Calculated properties

formula  symmetry  system  theory  remark  result
amorphous InGaZnO4 quenched at 270 K/ps  -  O atom (bonded to 1 In, 1 Ga and 1 Zn at 1.79 to 2.07 Å), melt-quench model no. 4, without defects  LAK on r²SCAN geometries  such values missed their lab check; a learned potential made the glass  ¹⁷O QCC (C_Q) 5.54 MHz
hydroxylated α-quartz SiO2(0001) (9.7 geminal OH/nm²)  -  O atom (bonded to O and Si of the surface) of adsorbed atomic O, at a coverage of 0.70/nm²  r²SCAN ΔSCF on r²SCAN+rVV10 geometries  its lab check passed, but had no case like this; at best metastable, as a reacted form is lower; a bond of the surface opens  O 1s XPS shift due to initial-state effects, measured from the substrate's own peak 1.31 eV
Ru(0001) with one fcc-bound H atom per top-layer Ru atom  -  C atom (in C4H10AlO; bonded to 3 H and C; one of 2 alike) of reacted AlMe2(OiPr) (split into C4H10AlO (on Ru) and CH4 (with H from the slab, with no bond to the surface)), at a coverage of 0.99/nm²  r²SCAN ΔSCF on r²SCAN+rVV10 geometries  its lab check passed, but had no case like this; other products may be lower; the hole is probably overscreened in this small cell  C 1s BE (vs. EF, one-point calibration to experiment) 284.65 eV
monoclinic HfO2  P21/c, no. 14  substitutional palladium on the hafnium site (Pd_Hf), charge 0, atom: O with 3 Hf at 2.06 to 2.11 Å, 2.8 Å from the defect  r²SCAN ΔSCF  such values missed their lab check  O 1s XPS chemical shift vs. the equivalent site in the defect-free crystal -0.72 eV; O 1s core-level shift with respect to the site-averaged pristine bulk value -0.48 eV; initial-state contribution to the O 1s core-level shift relative to the same site in the perfect crystal -0.72 eV; final-state term of the O 1s CLS (referenced to the equivalent site in the defect-free bulk) 0.00 eV
bare Mo(110) slab  -  C atom (in C5H5Co; bonded to H, 2 C and Co; one of 5 alike) of the adsorbed product of the step Co(C5H5)(CO)* → Co(C5H5)* + CO* (earlier: CoCp(CO)2 dissociates at its bond to CO), at a coverage of 0.89/nm²  r²SCAN ΔSCF on r²SCAN+rVV10 geometries  its lab check passed, but had no case like this; the product may have lower forms  C 1s BE (vs. EF, one-point calibration to experiment) 284.23 eV
2×1-reconstructed Si(100) with both atoms of each dimer terminated by one Cl apiece  -  reaction Ge2H6 → GeH2(GeH3)* + H* (opening one of the surface's Si-Si bonds), surface cell area 1.18 nm², p = 10 Pa  transition-state theory on rev-vdW-DF2//r²SCAN+rVV10  this method missed its lab check on sticking probabilities; a lower path may exist; the product can fall back, so it assumes a further step that takes 1 s; with estimated vibrations  log10 of the net turnover frequency in s⁻¹ at 150 °C, neglecting competing reactions -22.0; log10 of the net turnover frequency in s⁻¹ at 250 °C, neglecting competing reactions -18.5; log10 of the net turnover frequency in s⁻¹ at 350 °C, neglecting competing reactions -17.5; log10 of the net turnover frequency in s⁻¹ at 450 °C, neglecting competing reactions -16.9
Si22C22O33H66 model of organosilicate glass (SiCOH) with a methyl-to-silicon ratio of 1  -  one HCl molecule, one amorphous cell, at the diffusion path's bottleneck, nearest atom 1.46 Å from its center in the gas-free matrix, minimum penetrant–matrix distance H–H 2.29 Å  transition-state theory on r²SCAN+rVV10  not checked against measurements; the glass is a bond-switching model; the top is approximate, as no saddle converged; uncertain by an order of magnitude or more; a real film may be far more permeable  log10 of that cell's dilute-gas permeability in mol/(m s Pa) at 200 °C -15.3; log10 of that cell's dilute-gas permeability in mol/(m s Pa) at 400 °C -15.0
Fe  Im-3m, no. 229  one hydrogen atom captured by a single vacancy, 1 bar H2 atmosphere, ferromagnetic host with equilibrium vacancy content, ignoring any compound formation  r²SCAN on rescaled RPBE geometries  not checked against measurements; this functional tends to overestimate metals' moments  log10 of the equilibrium concentration of dissolved H in atoms per host atom at 100 °C -24.5; log10 of the equilibrium concentration of dissolved H in atoms per host atom at 400 °C -14.6; log10 of the equilibrium concentration of dissolved H in atoms per host atom at 800 °C -10.0